When Pd2Ag2Zn (space group I4/mmm, tetragonal) is calculated with r²SCAN, the bulk modulus is 134 GPa.
When SrY3V4O16 (space group P-4m2, tetragonal) is calculated with r²SCAN, the mean Bader basin volume (Sr) is 14.8 Å³, the mean Bader basin volume (Y) is 12.3 Å³, the mean Bader basin volume (V) is 7.5 Å³ and the mean Bader basin volume (O) is 15.6 Å³.
We ran r²SCAN on AgGaAl2 (space group P4/mmm, tetragonal) and found that its interband ε2 (3 eV) is 9.4 and its interband ε2 (5 eV) is 1.8.
We ran r²SCAN on Ti3Ta2B6 (space group Cmmm) and found that its absorption of a small sphere in water (400 to 700 nm) is 12 μm²/μm³ and its absorption of a small sphere in water (700 to 1350 nm) is 5.9 μm²/μm³.
We ran r2SCAN+U on MnRhPuO6 (space group C2/c, monoclinic) and found that its electron density of states mass is 2.4 m_e, its effective density of conduction states at 300 K is 9.5e+19 per cm³, its distance to the next conduction band of its spin is 0.08 eV, its distance to the conduction bottom of the other spin is 1.05 eV, its hole mass is 2.6 m_e and its hole density of states mass is 2.4 m_e.
When La2CuIn2 (space group C2/m, monoclinic) is calculated with r²SCAN, the width of hyperbolic range is 0.00 eV and the mean interband ε2 from 800 to 2500 nm is 32.
We ran r²SCAN on La3O3Se (space group R-3, rhombohedral) and found that its electrons outside the atoms per formula unit is 0.23.
When Cs2PdI6 (space group I4/mmm, tetragonal) is calculated with r2SCAN+rVV10, the gap slope with pressure is -256 meV/GPa, the calculated gap slope with log volume is 4.02 eV, the calculated least direct gap slope with log volume is 2.57 eV and the hydrostatic bulk modulus is 15.7 GPa.
We ran HSE on Y2CuPdO6 (space group P2_1/c, monoclinic) and found that its sizes of the largest moments within atomic spheres (Cu) is 0.74 μB.
We ran HSE on Cs2MnGaH6 (space group P-3m1) and found that its calculated least direct gap is 3.05 eV and its calculated band gap with spin-orbit coupling is 3.00 eV.
We ran r²SCAN on LaBeGe2 (space group Cmcm, orthorhombic) and found that its quadrupole coupling size (Be) is 0.062 MHz and its highest NQR line (Be) is 0.035 MHz.
When Ba3Ag4Sn2 (space group C2/m) is calculated with r²SCAN, the electrons per atom (filled shells, Sn 5p) is 3.8 and the band centre from the Fermi level (filled shells, Sn 5p) is -1.35 eV.